1. Sc4PAsSb2 (P2/m): PBEsol electronic density of states near the Fermi level (within about 0.2 eV) 0.218 states/eV per atom